Computed values

Al2ZnPt8 in C2/m, no. 12
functional: DFT (r2SCAN)
⟨V_Bader⟩(Pt): 18.0 Å³
⟨V_Bader⟩(Zn): 10.4 Å³
⟨V_Bader⟩(Al): 4.6 Å³

SnSrBa in Pnma, no. 62
functional: DFT (r2SCAN)
second-order elastic constant C44: 18.0 GPa
second-order elastic constant C55: 15.3 GPa
second-order elastic constant C66: 21.3 GPa